Calculated properties

| Compound | Space group | Method | Result |
|---|---|---|---|
| monoclinic Ba₁₂Ir₂Au₅ | C2/m | DFT (r2SCAN) | NN Ba–Ir separation 2.97 Å; NN Ba–Au separation 3.21 Å |
| sodalite-type Mg₄P₆N₁₂S | - | DFT (r2SCAN) | NN P–N separation 1.63 Å; NN Mg–N separation 2.07 Å; NN Mg–S separation 2.46 Å |